Simulation summary

orthorhombic Ce$_{3}$BiO$_{4}$Cl$_{4}$ (space group No. 25) by r2SCAN+U -> effective mass of electrons 2.90 m_0
orthorhombic NaCuTiO$_{3}$ (space group No. 62) by r2SCAN -> effective mass of electrons 5.00 m_0
monoclinic LaAgMgFeO$_{6}$ (space group No. 7) by r2SCAN+U -> effective mass of electrons 1.80 m_0
cubic HgCo$_{2}$S$_{4}$ (space group No. 227) by r2SCAN -> effective mass of electrons 0.58 m_0
monoclinic Y$_{2}$CdF$_{8}$ (space group No. 12) by r2SCAN -> effective mass of electrons 0.82 m_0
rhombohedral UBa3TlS6 (space group R-3c) by r2SCAN+rVV10 -> effective mass of electrons 4.60 m_0
orthorhombic Bi$_{12}$FeO$_{20}$ (space group No. 23) by r2SCAN+U -> effective mass of electrons 27.00 m_0
BaCa6O(AsO4)4 (space group R-3m) by r2SCAN -> effective mass of electrons 0.50 m_0
K3Tl3CaBr8 (space group R-3m) by r2SCAN+rVV10 -> effective mass of electrons 0.52 m_0
Mn(CO3)(SO4) (space group P21/m) by r2SCAN+U+rVV10 -> effective mass of electrons 0.96 m_0
tetragonal Fr$_{2}$TaOCl$_{5}$ (space group No. 107) by r2SCAN+rVV10 -> effective mass of electrons 1.90 m_0
Cs2Pr2ThTe6 (space group C2/m) by r2SCAN+rVV10 -> effective mass of electrons 0.66 m_0
Rb2NaScAt6 (space group Fm-3m) by r2SCAN+rVV10 -> effective mass of electrons 2.60 m_0
orthorhombic Mo2EuTlO8 (space group Pbcn) by r2SCAN -> effective mass of electrons 9.20 m_0
monoclinic Cs$_{2}$KNpO$_{4}$ (space group No. 10) by r2SCAN -> effective mass of electrons 1.80 m_0
monoclinic Li$_{3}$Tl$_{2}$NiO$_{6}$ (space group No. 12) by r2SCAN+U -> effective mass of electrons 3.10 m_0
orthorhombic BaCaMgBi$_{2}$ (space group No. 36) by r2SCAN+rVV10 -> effective mass of electrons 0.30 m_0
cubic ordered In$_{0.875}$Ga$_{0.125}$P (space group No. 216) by r2SCAN+rVV10 -> effective mass of electrons 0.10 m_0
Mg2TiSnO6 (space group R3) by r2SCAN -> effective mass of electrons 1.90 m_0
trigonal BaPaNbO$_{6}$ (space group No. 163) by r2SCAN -> effective mass of electrons 7.90 m_0
trigonal Ba$_{3}$Bi$_{2}$TeO$_{9}$ (space group No. 165) by r2SCAN -> effective mass of electrons 0.57 m_0
rhombohedral UIn2NaI6 (space group R3) by r2SCAN+U -> effective mass of electrons 2.40 m_0
monoclinic ordered Cs$_{0.5}$K$_{1.5}$AgP (space group No. 6) by r2SCAN+rVV10 -> effective mass of electrons 0.39 m_0
tetragonal Mn$_{3}$O$_{4}$ (manganomanganic oxide) (space group No. 88) by r2SCAN+U -> effective mass of electrons 3.10 m_0